[HSE06 on r2SCAN geometries] amorphous mixed oxide of indium, gallium and zinc in the atomic proportions 1:3:2, O atom (bonded to 1 In, 2 Ga and 1 Zn; 3.99 Å from the defect) at interstitial H (charge +1; as a hydroxyl; nearest metals Zn at 2.2 Å, Zn at 2.4 Å, In at 2.6 Å, Zn at 2.6 Å and Ga at 2.9 Å) (remark: such values missed their lab check; a learned potential made the glass; the sign means little, as η is near 1): nuclear quadrupole coupling constant C_Q of ¹⁷O = 2.14 MHz
[r2SCAN meta-GGA] RuAl (CsCl structure) Σ3 (111)[1-10] STGB containing Mg substituted for Al, 3.24 solute atoms per nm²: d_min(Mg-Ru) = 2.70 angstrom, d_min(Mg-Al) = 3.12 angstrom, Bader charge on the magnesium solute = 1.59 e, expansion normal to the boundary relative to the clean boundary = 0.05 angstrom
[r2SCAN meta-GGA] single C atom inserted into amorphous W64B20N16, in one cell, at the highest saddle of the easiest endless path, with nearby atoms B 1.68, W 2.02, W 2.08, W 2.22, W 2.35 Å away, without zero-point energy (remark: not checked against measurements; for H in metallic glasses such barriers are mostly above the measured ones; a learned potential made the glass): solution energy plus diffusion barrier per atom, from diamond = 2.60 eV
[rev-vdW-DF2] amorphous SiO2 slab bearing 4.1 OH per square nanometer of surface, band of the antisymmetric deformation of CH3 bonded to O (4 modes per cell) at the reacting site after the step O-H* + O-Hf(OMe)3* → (O)2Hf(OMe)2* + MeOH (earlier: Hf(OMe)4 monomer binds at O-H and loses OMe as MeOH), 1.5 nm² cell (remark: such values missed their lab check in r2SCAN+rVV10; one small patch, and a learned potential made the glass; the product may have lower forms): intensity-weighted band center in the harmonic approximation = 1444 cm-1